Computed values

DFT (PBEsol) run on LaLu5IrS2 [Amm2] finished: average volume per atom = 22.1 Å³ per atom
DFT (r2SCAN) run on gallium tantalate [P2_12_12] finished: average volume per atom = 10.8 Å³ per atom
DFT (r2SCAN) run on Y2ScBN4 [I-4m2] finished: average volume per atom = 12.5 Å³ per atom
PET-OMat-S (machine-learned potential) run on Ti4PdCu [I422] finished: average volume per atom = 16.1 Å³ per atom